VCrIr3Fe3 [P-6m2]
functional: DFT (PBEsol)
remark: doubtful: two programs disagree under PBEsol
magnetization M: 0.22 μB per atom

In3NPAs [#44]
functional: DFT (LDA)
volume: 21.7 Å^3/atom